[r²SCAN] NbLu2LaO7 (Cmcm) (remark: doubtful: the cell isn't fully relaxed): effective mass of electrons = 1.94 m0
[PBEsol+DMFT] TaVFe4 (F-43m), neutral Ta vacancy, 24-atom cell: highest long-lived on-site d-electron moment in the paramagnetic (PM) phase = 0.949 μ_B, max. d-shell μ_inst = 2.072 μ_B
[GGA-PBEsol] Sr5Sn2, (001) film, about 8 Å thick, with Al for the outermost Sn: work function = 2.90 eV
[r²SCAN] (101)-oriented VTi2Ge2 surface (P4/mbm), film 7.7 angstroms in thickness: work function = 4.07 eV
[r²SCAN] (100)-oriented GaInNSb surface (Pmn2_1), film 7.6 angstroms in thickness: calculated smallest direct gap = 1.113 eV
[HSE] PtGaAl4 (Fddd), neutral Al-on-Ga antisite, 24-atom cell, from the pure elements (remark: doubtful: it includes the strain energy of another functional's geometry): E_form = 0.60 eV
[r²SCAN] zinc-blende ZnSe (F-43m), Ru substituting for Zn, 1 in 16: substitutional energy = 3.49 eV
[HSE] (10-10)-oriented Cu2Pd3Mg surface (P-3m1), film 3.7 angstroms in thickness: calculated band-gap energy = 0.00 eV